| compound | system | theory | C<sub>Q</sub>(⁶⁹Ga) [MHz] | net unpaired spin inside the atomic Voronoi polyhedron [electrons] |
|---|---|---|---|---|
| hexagonal gallium mononitride | Tc atom occupying a Ga lattice site, charge +1, spin 1/2, about Cs symmetry, nucleus: Ga with 4 N at 1.94 to 1.97 Å, 3.28 Å from the atom with the most spin, mean of 2 alike | r2SCAN on HSE06 geometries | 6.88 | 0.002 |